Calculated properties

r²SCAN gives CsLaIr4Ge2Si2 (space group P4mm) a bulk modulus B<sub>0</sub> of 59 GPa.
r2SCAN+U predicts that KCa<sub>6</sub>O<sub>8</sub> (space group P4/nmm, tetragonal) has a theoretical E<sub>g</sub> of 0.00 eV.
r²SCAN predicts that the (10-10) surface of Pt2B (space group P63/mmc) has a WF of 5.43 eV.
r²SCAN predicts that Cu<sub>2</sub>IrLa<sub>4</sub>Si<sub>3</sub>HCl (space group P3m1, trigonal) has a shear modulus G of 37 GPa and a modulus of elasticity in tension of 95 GPa.
r²SCAN gives Be<sub>8</sub>MgC<sub>3</sub>N<sub>2</sub> (space group P-3m1, trigonal) a bulk modulus B<sub>0</sub> of 200 GPa.
r2SCAN+U gives RhFe<sub>3</sub>Zn<sub>2</sub>O<sub>8</sub> (space group Cm, monoclinic) a density of 5.84 g/cc and a decomposition energy (negative if stable) of 25 meV/atom.
HSE predicts that Ba2Sr2HfZr3O12 (space group Pm) has a theoretical E<sub>g</sub> of 5.09 eV.
r2SCAN+rVV10 gives αII-VO<sub>5</sub>P a layer exfoliation energy of 32.5 meV/Å² and an exfoliation energy without dispersion correction of 14.0 meV/Å².
HSE predicts that ThCuLuS<sub>4</sub> (space group P4<sub>1</sub>22, tetragonal) has a theoretical E<sub>g</sub> of 1.70 eV.
the study of adsorption in the RPA (on RPBE's orbitals and structures) gives the (001) surface of ZrCo2Si2 (space group I4/mmm) (sites: 2) a RPA energy of CO bound to a single surface atom minus that at its lowest-energy other site of 0.61 eV.
r2SCAN+rVV10 predicts that NOF (space group P2<sub>1</sub>2<sub>1</sub>2<sub>1</sub>, orthorhombic) has a shear modulus G of 7 GPa and a modulus of elasticity in tension of 16 GPa.
r²SCAN gives SrGe (space group P2<sub>1</sub>2<sub>1</sub>2<sub>1</sub>, orthorhombic) a formation energy per atom of -0.65 eV/atom.